Computed values

* RhPt<sub>4</sub> in I4/m, (110)-oriented surface, 8.7 Å film: r²SCAN ⟨d<sub>NN</sub>⟩ 2.669 Å, film thickness (nucleus to nucleus) 7.513 Å, minimum nearest-neighbour distance 2.632 Å
* ZrAg<sub>4</sub> in I4/m, (110)-oriented surface, 4.6 Å film: r²SCAN ⟨d<sub>NN</sub>⟩ 2.890 Å, film thickness (nucleus to nucleus) 3.618 Å, minimum nearest-neighbour distance 2.889 Å
* PdIn<sub>2</sub>, slab model of the (111) surface, about 7 Å thick, with Zn for the outermost In: PBEsol ⟨d<sub>NN</sub>⟩ 2.631 Å, distance between the outermost atomic planes 3.877 Å, nearest-neighbour distance from a substitution site to the rest of the slab 2.607 Å
* Ba<sub>6</sub>Pt<sub>2</sub>Au in P-31m, (10-10)-oriented surface, 13.7 Å film: r²SCAN ⟨d<sub>NN</sub>⟩ 3.050 Å, film thickness (nucleus to nucleus) 11.65 Å, minimum nearest-neighbour distance 2.948 Å
* Sc<sub>4</sub>Pd<sub>2</sub>Ag, slab model of the (0001) surface, about 15 Å thick (on the ordered crystal's own axes), with Zr for the outermost Sc: PBEsol ⟨d<sub>NN</sub>⟩ 2.793 Å, distance between the outermost atomic planes 13.04 Å, nearest-neighbour distance from a substitution site to the rest of the slab 2.821 Å
* Ir<sub>2</sub>Si in Fm-3m, (111)-oriented surface, 12.9 Å film: r²SCAN ⟨d<sub>NN</sub>⟩ 2.414 Å, film thickness (nucleus to nucleus) 11.19 Å, minimum nearest-neighbour distance 2.405 Å
* CsAlTe<sub>2</sub> in I4/mcm, (100)-oriented surface, 4.5 Å film: HSE06 ⟨d<sub>NN</sub>⟩ 2.887 Å, film thickness (nucleus to nucleus) 2.651 Å, minimum nearest-neighbour distance 2.657 Å
* TaNbN<sub>2</sub> in P-62m, (10-10)-oriented surface, 5.9 Å film: r²SCAN ⟨d<sub>NN</sub>⟩ 2.105 Å, film thickness (nucleus to nucleus) 4.291 Å, minimum nearest-neighbour distance 2.029 Å
* AlB2-type YB2 in P6/mmm, (10-11) surface, 11.4 Å film: r²SCAN ⟨d<sub>NN</sub>⟩ 2.102 Å, film thickness (nucleus to nucleus) 9.395 Å, minimum nearest-neighbour distance 1.806 Å
* InAu2Sb in Pmmn, (100) surface, 4.3 Å film: PBEsol ⟨d<sub>NN</sub>⟩ 2.759 Å, film thickness (nucleus to nucleus) 3.824 Å, minimum nearest-neighbour distance 2.754 Å
* MgAg3In3 in R-3, (0001) surface, 11.1 Å film: r²SCAN ⟨d<sub>NN</sub>⟩ 2.875 Å, film thickness (nucleus to nucleus) 9.470 Å, minimum nearest-neighbour distance 2.829 Å
* WRhPtNi in I-4m2, (100)-oriented surface, 3.8 Å film: r²SCAN ⟨d<sub>NN</sub>⟩ 2.495 Å, film thickness (nucleus to nucleus) 2.129 Å, minimum nearest-neighbour distance 2.440 Å
* GdLuO<sub>3</sub> in Pnma, (001)-oriented surface, 5.6 Å film: PBEsol ⟨d<sub>NN</sub>⟩ 2.150 Å, film thickness (nucleus to nucleus) 4.221 Å, minimum nearest-neighbour distance 2.095 Å
* GaAl<sub>2</sub>PAs<sub>2</sub> in Immm, (100)-oriented surface, 5.4 Å film: r²SCAN ⟨d<sub>NN</sub>⟩ 2.517 Å, film thickness (nucleus to nucleus) 3.682 Å, minimum nearest-neighbour distance 2.419 Å
* Ca2AuGa in Amm2, (110) surface, 9.1 Å film: r²SCAN ⟨d<sub>NN</sub>⟩ 2.832 Å, film thickness (nucleus to nucleus) 7.629 Å, minimum nearest-neighbour distance 2.613 Å
* Ag<sub>4</sub>Cu in P4/nmm, (101)-oriented surface, 11.3 Å film: r²SCAN ⟨d<sub>NN</sub>⟩ 2.695 Å, film thickness (nucleus to nucleus) 10.60 Å, minimum nearest-neighbour distance 2.432 Å